{"formula": "monoclinic BiPt2PdTe", "sg": "P21/m", "xc": "PET-OMat-S (machine-learned potential)", "remark": "doubtful: it relaxed to a cell whose proportions differ from the given one's by over 8%", "lowest optical phonon at the zone centre (negative if imaginary) [cm⁻¹]": 32.29}
{"formula": "monoclinic WTeO6", "sg": "P2/m", "xc": "PET-OMat-S (machine-learned potential)", "lowest optical phonon at the zone centre (negative if imaginary) [cm⁻¹]": -132.4}
{"formula": "monoclinic Cd3SbCl3", "sg": "Pm", "xc": "PET-OMat-S (machine-learned potential)", "lowest optical phonon at the zone centre (negative if imaginary) [cm⁻¹]": 24.86}
{"formula": "monoclinic IrNTe", "sg": "P21/c", "xc": "PET-MAD-S 1.6 (machine-learned potential)", "lowest optical phonon at the zone centre (negative if imaginary) [cm⁻¹]": 110.8}
{"formula": "orthorhombic Mo5Nb", "sg": "Cmmm", "xc": "DFT-PBEsol", "lowest optical phonon at the zone centre (negative if imaginary) [cm⁻¹]": 165.4}
{"formula": "monoclinic Au2Pd6Mn", "sg": "C2/m", "xc": "MACE-MPA-0 (machine-learned potential)", "lowest optical phonon at the zone centre (negative if imaginary) [cm⁻¹]": 60.86}
{"formula": "ZrSnS2Se2", "case": "isolated sheet, cell parameters taken from SnGeS2Se2", "xc": "DFT-PBEsol", "lowest optical phonon at the zone centre (negative if imaginary) [cm⁻¹]": 27.81}
{"formula": "trigonal Sn2PbS3", "sg": "P-3m1", "xc": "DFT-r2SCAN", "lowest optical phonon at the zone centre (negative if imaginary) [cm⁻¹]": -63.62}
{"formula": "rhombohedral Cu3AgS2", "sg": "R-3m", "xc": "PET-OMAD-S (machine-learned potential)", "lowest optical phonon at the zone centre (negative if imaginary) [cm⁻¹]": -42.65}
{"formula": "tetragonal AlPt2Ti", "sg": "P4/mmm", "case": "(001) biaxial strain, ε = -3%", "xc": "DFT-PBEsol", "lowest optical phonon at the zone centre (negative if imaginary) [cm⁻¹]": 78.33}
{"formula": "tetragonal PbCu2Hf2SiAs2", "sg": "P-4m2", "xc": "DFT-PBEsol", "lowest optical phonon at the zone centre (negative if imaginary) [cm⁻¹]": 57.50}
{"formula": "monoclinic PbBePSb", "sg": "Cc", "xc": "PET-MAD-S 1.6 (machine-learned potential)", "lowest optical phonon at the zone centre (negative if imaginary) [cm⁻¹]": 61.05}
{"formula": "orthorhombic In4BaO7", "sg": "Pmmn", "xc": "SevenNet-l3i5 (machine-learned potential)", "lowest optical phonon at the zone centre (negative if imaginary) [cm⁻¹]": 36.99}
{"formula": "cubic FeMn2As", "sg": "F-43m", "xc": "PET-OMat-S (machine-learned potential)", "lowest optical phonon at the zone centre (negative if imaginary) [cm⁻¹]": 206.5}
{"formula": "triclinic C8H7BrO2", "sg": "P-1", "case": "pressure: 8 GPa", "xc": "r2SCAN+D3(BJ)", "lowest optical phonon at the zone centre (negative if imaginary) [cm⁻¹]": 76.02}
{"formula": "orthorhombic NiFePt2", "sg": "Imm2", "xc": "SevenNet-0 (machine-learned potential)", "lowest optical phonon at the zone centre (negative if imaginary) [cm⁻¹]": -52.02}
{"formula": "Co3Ni3Sn2", "sg": "Pm", "xc": "MACE-MPA-0 (machine-learned potential)", "lowest optical phonon at the zone centre (negative if imaginary) [cm⁻¹]": 83.24}
{"formula": "C10H2F4O2Se", "sg": "P-1", "xc": "rVV10", "lowest optical phonon at the zone centre (negative if imaginary) [cm⁻¹]": 45.04}
{"formula": "tetragonal Na5HCl4", "sg": "I4/mmm", "xc": "DFT-PBEsol", "lowest optical phonon at the zone centre (negative if imaginary) [cm⁻¹]": -60.59, "mean electronic relative permittivity": 2.660, "long-wavelength refractive index (mean over directions)": 1.631, "birefringence (extraordinary less ordinary index)": -0.010}
{"formula": "rhombohedral copper peroxide", "sg": "R-3m", "xc": "DFT (LDA)", "lowest optical phonon at the zone centre (negative if imaginary) [cm⁻¹]": 273.1}
{"formula": "orthorhombic Rh3Sr4P", "sg": "Pmm2", "xc": "DFT-PBEsol", "lowest optical phonon at the zone centre (negative if imaginary) [cm⁻¹]": 35.50}
{"formula": "rhombohedral VTlBa2O6", "sg": "R-3", "xc": "DFT-r2SCAN", "remark": "doubtful", "lowest optical phonon at the zone centre (negative if imaginary) [cm⁻¹]": 37.44, "mean electronic relative permittivity": 6.346, "long-wavelength refractive index (mean over directions)": 2.519}
{"formula": "YS2", "sg": "P21/c", "xc": "PET-OMat-S (machine-learned potential)", "lowest optical phonon at the zone centre (negative if imaginary) [cm⁻¹]": 81.08}
{"formula": "monoclinic Ag4Co2Ni5", "sg": "Cm", "xc": "EAM (force field)", "lowest optical phonon at the zone centre (negative if imaginary) [cm⁻¹]": 81.07}